GGA-PBEsol gives the band of the Si-O stretch of OH bonded to Si (one mode per cell) at the reacting site after the step O-H* + InMe3 → O-InMe2* + CH4 on α-cristobalite SiO2(101) with 4.9 single silanols per nm² (1.6 nm² cell) (remark: not checked against measurements; the product may have lower forms) an infrared band strength per cell for out-of-plane polarisation of 31 km/mol. HSE06 on r2SCAN geometries predicts that gold on the boron sublattice at the As-core 30° Shockley partial dislocation in BAs (boron monoarsenide) (F-43m, No. 216) (Burgers vector 1/6⟨112⟩, line along ⟨110⟩, glide plane (111), core structure: glide set, with its core atoms paired along the line, one defect per 13.5 Å of line) (remark: the same calculation in r2SCAN missed its lab check in Si) has a defect–dislocation interaction energy, attraction counted as positive, Fermi energy 0.12 eV above the valence band edge of 2.15 eV and a defect–dislocation interaction energy, attraction counted as positive, Fermi energy 1.16 eV above the valence band edge of 2.20 eV. LAK on r2SCAN geometries predicts that an O atom (bonded to 1 In and 2 Ga; to 2 In and 1 Ga without the defect; 2.70 Å from the defect) at interstitial H (charge -1; as a hydroxyl; nearest metals In at 2.6 Å, In at 2.6 Å, Ga at 2.8 Å, Ga at 2.9 Å and In at 2.9 Å) in amorphous indium gallium oxide with an atomic In:Ga ratio of 2:1 (remark: such values missed their lab check; a learned potential made the glass; it may ionize in a larger cell; metals trap two of the electrons, and in HSE06 such forms are almost never as stable as charge +1; includes a lasting rearrangement of the glass) has a nuclear quadrupole coupling constant C_Q of ¹⁷O of 6.35 MHz. LAK ΔSCF on r2SCAN geometries gives an In atom (with a share of the trapped electrons; neighbours O at 2.06, 2.14 and 2.15 Å; nearest metal In at 2.84 Å; 1.44 Å from the defect) at an O vacancy (charge 0; the missing O was bonded to 3 In; nearest metals In at 1.4 Å, In at 2.1 Å, In at 2.2 Å, Ga at 3.1 Å and Zn at 3.3 Å) in a-InGaZnO (In:Ga:Zn = 2:3:1) (remark: not checked against measurements; a learned potential made the glass) an In 3d binding energy relative to the average for indium in the defect-free film of -0.60 eV.